DFT results

* B migration along Si²⁺-O-Si⁴⁺ at the Si(001)/SiO2 interface (model B, across site 29, Si-O-Si angle 160°): r2SCAN (VASP, relaxed, arrangements: 3, repeats: 2x1x1) migration barrier 0 eV
* Li hopping along O-Si⁴⁺-O at a Si(001)/SiO2 interface, model A (around 30: Si-O-Si 161° and 154°) with charge +1: r2SCAN (VASP, relaxed, arrangements: 3, test path: True) migration barrier 0.91 eV
* Si⁰ → Si²⁺ → O hop of P in Si(110)/SiO2 interface model E (entry 30, d_Si-Si = 2.35 Å, θ_Si-O-Si = 138°): r2SCAN (VASP, on a learned potential's structure, mesh: 2) migration barrier 0.61 eV
* Pb migration along the O–Ge–O path (Ge substituting for Si⁴⁺) at the Si(001)/SiO2 interface (model A, around site 8, Si–O–Si angles of 134° and 125°): HSE06 (VASP, on relaxed structures, arrangements: 3, force limit: 0.02) migration barrier 0.22 eV
* C hopping along Si⁰-Si²⁺-O at a Si(001)/SiO2 interface, model B (entry 38: Si-Si 2.33 Å, Si-O-Si 147°): HSE06 (CP2K, on a learned potential's structure, auxiliary basis: admm-tz2p, mesh: 2, mesh basis: TZV2P) migration barrier 2.80 eV
* Ge hop along O–C_Si–O at Si(001)/SiO2 (model A, site 10, C at the Si⁴⁺ position, θ(Si–O–Si) = 134°, 118°) at strain ε = +4.0%: HSE06 migration barrier 0.47 eV
* Si(+1)–O–Si(+3) pathway for silicon migration at the interface of (110)-oriented silicon with SiO2 (structural model G, across 28: Si–O–Si = 150°) under an applied strain of -3.0%: HSE06 (CP2K, on relaxed structures) migration barrier 1.52 eV